| Crystal | Symmetry | Case | Method | Remark | Formation energy E_f [eV] |
|---|---|---|---|---|---|
| RhCu4 | I4/m | neutral Rh vacancy, 30-atom cell, Rh-rich | hybrid DFT (HSE06) | doubtful: it includes the strain energy of another functional's geometry | 0.61 |
| Co1 In1 Ni1 Sb1 | No. 51 | neutral cobalt on the antimony site (Co_Sb), 32-site supercell, all Δμ = 0 relative to the elemental phases | r2SCAN+rVV10 | doubtful: it includes the strain energy of another functional's geometry | 2.48 |
| Cu3 In2 Pd4 | No. 12 | neutral copper on the palladium site (Cu_Pd) (next to 6 Cu, 3 In and 3 Pd), 36-site supercell, all Δμ = 0 relative to the elemental phases | DFT (r2SCAN) | - | 0.68 |
| Al3 Cu1 Ni1 Pd1 Zr3 | No. 174 | neutral nickel on the zirconium site (Ni_Zr), 27-site supercell, all Δμ = 0 relative to the elemental phases | hybrid DFT (HSE06) | doubtful: it includes the strain energy of another functional's geometry | 2.18 |
| Nb1 Sn1 Ti1 V1 | No. 216 | neutral niobium on the vanadium site (Nb_V), 32-site supercell, all Δμ = 0 relative to the elemental phases | DFT (r2SCAN) | doubtful | 0.27 |
| Mo3 N6 Ti1 Zr2 | No. 149 | neutral zirconium on the molybdenum site (Zr_Mo) (site 1 of 3), 36-site supercell, all Δμ = 0 relative to the elemental phases | SevenNet-0 (machine-learned potential) | - | -2.07 |
| Sr2Au2Ge3 | P21/m | neutral Ge vacancy (3-fold site), 28-atom cell, from the pure elements | r2SCAN+SOC | doubtful: it includes the strain energy of another functional's geometry | 0.84 |
| Mo1 S1 Se2 Te1 W1 | No. 156 | neutral selenium on the tellurium site (Se_Te) (site 1 of 2), 48-site supercell, all Δμ = 0 relative to the elemental phases | rVV10 | - | -0.96 |
| PdSnS | P213 | neutral Sn vacancy, 24-atom cell, from the pure elements | optB88-vdW | doubtful: it includes the strain energy of another functional's geometry | 2.78 |
| Ba2 Sr7 | No. 162 | neutral strontium on the barium site (Sr_Ba), Ba-rich limit, 27-atom supercell | hybrid DFT (HSE06) | doubtful: it includes the strain energy of another functional's geometry | 0.00 |
| Mo2 Ta3 W3 | No. 38 | neutral tantalum monovacancy (V_Ta) (next to 2 Mo, 2 Ta and 4 W), 32-site supercell, all Δμ = 0 relative to the elemental phases | DFT (r2SCAN) | - | 4.42 |
| Ge1 N1 Ti3 | No. 63 | neutral titanium monovacancy (V_Ti) (15-fold site), 30-site supercell, all Δμ = 0 relative to the elemental phases | DFT (r2SCAN) | - | 3.27 |
| Ag1 Cl6 Na2 Sb1 | No. 146 | neutral oxygen interstitial (O_i), 40-site supercell, all Δμ = 0 relative to the elemental phases | r2SCAN+D4 | - | 0.82 |
| MgCd2HgS4 | Pm | neutral Mg-on-Cd antisite (site 1 of 2), 32-atom cell, from the pure elements | DFT (r2SCAN) | - | -1.69 |
| GaAl3As2Sb2 | R3m | neutral Sb-on-As antisite (next to 4 Al), 32-atom cell, from the pure elements | SG4 | - | 0.59 |
| Mn1 O8 Pt3 | - | neutral oxygen monovacancy (V_O) (next to 3 Pt) in a sheet, 36-site supercell, all Δμ = 0 relative to the elemental phases | DFT (r2SCAN) | not the ground state | 2.05 |
| Al1 Cr1 | No. 62 | neutral chromium monovacancy (V_Cr) (next to 10 Al and 4 Cr), Al-rich limit, 32-atom supercell | PET-OMat-S (machine-learned potential) | - | 1.56 |
| TaWS2Se2 | R3m | neutral S vacancy (next to 3 W), 24-atom cell, from the pure elements | rVV10 | - | 3.69 |
| NbW3Se4Te4 | P3m1 | neutral Te vacancy (site 3 of 4), 36-atom cell, from the pure elements | r2SCAN+rVV10 | - | 1.84 |
| Pd5 Se1 Sn1 | No. 123 | neutral palladium monovacancy (V_Pd) (12-fold site), 28-site supercell, all Δμ = 0 relative to the elemental phases | DFT (PBEsol) | - | 1.10 |
| RhPd3 | Pm-3m | neutral Rh-on-Pd antisite, 32-atom cell, Rh-rich | BEEF-vdW | - | 0.20 |
| Cu1 Ni4 Zr1 | No. 216 | neutral copper on the zirconium site (Cu_Zr), 24-site supercell, all Δμ = 0 relative to the elemental phases | TM | doubtful: it includes the strain energy of another functional's geometry | 3.92 |
| IrCuZn6 | Pmm2 | neutral Ir-on-Zn antisite (site 3 of 4), 32-atom cell, from the pure elements | PET-OMat-S (machine-learned potential) | - | 0.14 |
| Ba1 Nb2 O8 Sn1 | No. 2 | neutral oxygen monovacancy (V_O) (site 2 of 3), 36-site supercell, all Δμ = 0 relative to the elemental phases | DFT (r2SCAN) | - | 5.82 |
| Sr2Ga3Al | P-6m2 | neutral Sr vacancy, 24-atom cell, from the pure elements | MACE-MPA-0 (machine-learned potential) | - | 2.66 |
| C5 Nb1 Si4 | No. 156 | neutral silicon monovacancy (V_Si) (site 4 of 4), 70-site supercell, all Δμ = 0 relative to the elemental phases | DFT (PBEsol) | - | 7.53 |
| Mo1 Sn1 Te4 | No. 187 | neutral tellurium on the tin site (Te_Sn), 24-site supercell, all Δμ = 0 relative to the elemental phases | r2SCAN+rVV10 | doubtful | 0.42 |
| As1 P1 Ru1 | No. 10 | neutral ruthenium on the arsenic site (Ru_As), 24-site supercell, all Δμ = 0 relative to the elemental phases | hybrid DFT (HSE06) | doubtful: it includes the strain energy of another functional's geometry | 3.97 |
| Pd1 Sr1 Te1 | No. 187 | neutral palladium on the tellurium site (Pd_Te) (site 1 of 2), 36-site supercell, all Δμ = 0 relative to the elemental phases | PET-MAD-S 1.6 (machine-learned potential) | - | 3.04 |
| Ge6 Si5 Sn5 | No. 1 | neutral tin on the germanium site (Sn_Ge) (site 5 of 6), 32-site supercell, all Δμ = 0 relative to the elemental phases | DFT (LDA) | doubtful: it includes the strain energy of another functional's geometry | -0.17 |
| Ag1 La3 N1 | No. 63 | neutral lanthanum monovacancy (V_La) (14-fold site), 30-site supercell, all Δμ = 0 relative to the elemental phases | vdW-DF2 | doubtful: it includes the strain energy of another functional's geometry | 0.90 |
| Au1 Ca6 Pt5 | No. 71 | neutral calcium monovacancy (V_Ca) (next to 2 Au, 6 Ca and 6 Pt), 24-site supercell, all Δμ = 0 relative to the elemental phases | DFT (r2SCAN) | - | 2.50 |